Calculated properties

formula; symmetry; system; theory; remark; result
GaAl2Sb3; P3m1; -; r2SCAN meta-GGA; -; "frequency of the lowest Γ-point optical mode (negative values denote imaginary frequencies) 49.59 cm^-1; lattice thermal conductivity at 300 K, averaged over x, y and z 40.32 W/(m K); κ_lat ⊥ c at 300 K 42.49 W/(m K); c-axis lattice thermal conductivity at 300 K 35.99 W/(m K); directionally averaged lattice thermal conductivity at 300 K without isotope scattering 41.25 W/(m K)"
Cu4Hg2SiGeS8; #6; [100] axis strained uniaxially by -0.5%; HSE06 hybrid DFT; -; frequency of the lowest Γ-point optical mode (negative values denote imaginary frequencies) 35.62 cm^-1
BaIrRhO6; #149; [0001] axis strained uniaxially by +0.5%; r2SCAN meta-GGA; without LO-TO splitting; ω_max(Γ) 694 cm^-1
Co2PtAl3; #123; -; MACE-MPA-0 (machine-learned potential); doubtful: it relaxed to a cell whose proportions differ from the given one's by over 8%; "Voigt–Reuss–Hill shear modulus 71.16 GPa; Young's modulus (Voigt–Reuss–Hill average) 190.2 GPa; C11 261.1 GPa; C12 147.4 GPa; C13 175.4 GPa; C33 225.9 GPa"